Computed values

optB88-vdW//rev-vdW-DF2 run on reaction CHNH* → HCN* + H* on Si-terminated ZrSi2(021) (axes c < a < b) (remark: not checked against measurements) finished: ΔE of reaction with adsorbates at infinite separation = -0.13 eV
r2SCAN + T-matrix and Boltzmann transport run on c-BN, point defect Fe_i, defect charge +2, concentration 1e20 cm⁻³, carrier-phonon scattering not included (remark: this method missed its lab check on dopants that give free carriers; the defect's scattering is probably a little low; rough, as a distortion around the defect is nearly unstable) finished: average phonon-defect scattering rate at 3 THz due to force-constant changes only = 9.9 ns⁻¹, average phonon-defect scattering rate at 4 THz due to force-constant changes only = 72 ns⁻¹, average phonon-defect scattering rate at 6 THz due to force-constant changes only = 560 ns⁻¹, average phonon-defect scattering rate at 8 THz due to force-constant changes only = 150 ns⁻¹, average phonon-defect scattering rate at 12 THz due to force-constant changes only = 170 ns⁻¹, average phonon-defect scattering rate at 16 THz due to force-constant changes only = 160 ns⁻¹